Simulation summary

## hexagonal V$_2$GaB (P6$_3$/mmc)
r2SCAN+rVV10 results
electronic DOS in a window of about ±0.2 eV centered on the Fermi energy: 0.338 states/eV per atom

## YScGa6 (P4/mmm)
WC results
electronic DOS in a window of about ±0.2 eV centered on the Fermi energy: 0.396 states/eV per atom

## tetragonal Zn$_2$InBi$_2$ (I4/mmm), on the lattice of Zn2InSb2
PBEsol results
electronic DOS in a window of about ±0.2 eV centered on the Fermi energy: 0.377 states/eV per atom

## tetragonal Pt$_4$CuZn$_3$ (I4/mmm), -3% biaxial strain in the (110) plane
SOGGA results
electronic DOS in a window of about ±0.2 eV centered on the Fermi energy: 0.275 states/eV per atom

## Hf2Ga2C (R-3m)
HSE06 results
electronic DOS in a window of about ±0.2 eV centered on the Fermi energy: 0.321 states/eV per atom

## orthorhombic MnFe$_3$Pd$_3$Ni (Pmm2), at 8 GPa
MS-PBEl results
electronic DOS in a window of about ±0.2 eV centered on the Fermi energy: 0.556 states/eV per atom
spin polarization near the Fermi level: -48.11 %
largest local magnetic moment (spin contribution): 3.765 μ_B

## orthorhombic Cu$_3$InO$_6$ (Cmmm)
r2SCAN results
electronic DOS in a window of about ±0.2 eV centered on the Fermi energy: 0.168 states/eV per atom
spin polarization near the Fermi level: -33.11 %
largest local magnetic moment (spin contribution): 0.893 μ_B

## orthorhombic Br (Immm)
MVS results
electronic DOS in a window of about ±0.2 eV centered on the Fermi energy: 0.545 states/eV per atom
mean Fermi speed: 8.508 10⁵ m/s

## orthorhombic BaSr$_2$Zn$_4$ (Immm)
r2SCAN results
electronic DOS in a window of about ±0.2 eV centered on the Fermi energy: 0.832 states/eV per atom

## SmIr3B (Pm-3m), +1.5% biaxial strain in the (001) plane, other dimensions held
PBEsol results
electronic DOS in a window of about ±0.2 eV centered on the Fermi energy: 2.073 states/eV per atom
spin polarization near the Fermi level: 73.74 %
largest local magnetic moment (spin contribution): 5.143 μ_B
total energy per atom referenced to zero strain: 10.97 meV/atom
mean biaxial stress (tension positive): 7.556 GPa

## trigonal Sc$_3$NiZn$_2$ (P-3m1), at 3 GPa
r2SCAN results
electronic DOS in a window of about ±0.2 eV centered on the Fermi energy: 0.632 states/eV per atom

## tetragonal LaMnPdSb$_2$ (P4/nmm)
TASK results
electronic DOS in a window of about ±0.2 eV centered on the Fermi energy: 0.279 states/eV per atom
spin polarization near the Fermi level: 53.20 %
largest local magnetic moment (spin contribution): 4.017 μ_B

## tetragonal WPt$_5$ (P4/mmm)
LDA results
electronic DOS in a window of about ±0.2 eV centered on the Fermi energy: 1.195 states/eV per atom

## tetragonal SrRhHgGa$_2$ (P4/mmm)
vdW-DF results
electronic DOS in a window of about ±0.2 eV centered on the Fermi energy: 0.567 states/eV per atom

## orthorhombic NiAgCu$_6$ (Pmm2), +2% biaxial strain in the (010) plane
PBEsol results
electronic DOS in a window of about ±0.2 eV centered on the Fermi energy: 0.401 states/eV per atom
total energy per atom referenced to zero strain: 8.714 meV/atom
mean biaxial stress (tension positive): 5.528 GPa

## tetragonal Os$_8$Al (I4/mmm), on the lattice of Fe8Al
r2SCAN-L results
electronic DOS in a window of about ±0.2 eV centered on the Fermi energy: 0.886 states/eV per atom

## monoclinic Pd$_2$Ni$_3$In$_2$ (C2/m), +4.5% shear strain between [100] and [010]
r2SCAN results
electronic DOS in a window of about ±0.2 eV centered on the Fermi energy: 0.667 states/eV per atom
total energy per atom referenced to zero strain: 5.786 meV/atom
shear stress σ$_s$: 2.902 GPa

## orthorhombic ordered Mg$_{0.625}$Hg$_{0.375}$ (Cmmm)
LDA results
electronic DOS in a window of about ±0.2 eV centered on the Fermi energy: 0.329 states/eV per atom

## trigonal SnZrMoS$_6$ (P3m1)
PBEsol results
electronic DOS in a window of about ±0.2 eV centered on the Fermi energy: 0.234 states/eV per atom

## monoclinic TaTi$_2$S$_2$Se$_4$ (Cm), -1% biaxial strain in the (001) plane
rVV10 results
electronic DOS in a window of about ±0.2 eV centered on the Fermi energy: 0.462 states/eV per atom
total energy per atom referenced to zero strain: 1.804 meV/atom
mean biaxial stress (tension positive): -1.379 GPa

## tetragonal Ca$_2$Ir$_4$InSi$_3$ (P-4m2)
PBEsol results
electronic DOS in a window of about ±0.2 eV centered on the Fermi energy: 0.401 states/eV per atom
isotropic shear modulus μ (Hill approximation): 49.17 GPa
modulus of elasticity (Hill average): 133.5 GPa
elastic stiffness constant C$_{11}$: 209.6 GPa
elastic stiffness constant C$_{12}$: 125.1 GPa
elastic stiffness constant C$_{13}$: 126.6 GPa

## monoclinic NaInAs (C2/m), +1% biaxial strain in the (001) plane, other dimensions held
TM results
electronic DOS in a window of about ±0.2 eV centered on the Fermi energy: 0.077 states/eV per atom

## hexagonal WZr$_2$S$_4$Se$_2$ (P-6m2)
rev-vdW-DF2 results
electronic DOS in a window of about ±0.2 eV centered on the Fermi energy: 0.367 states/eV per atom

## tetragonal GdCoPb$_5$ (P4/mmm), on the lattice of GdCoIn5
r2SCAN results
electronic DOS in a window of about ±0.2 eV centered on the Fermi energy: 0.392 states/eV per atom
spin polarization near the Fermi level: 10.92 %
largest local magnetic moment (spin contribution): 6.798 μ_B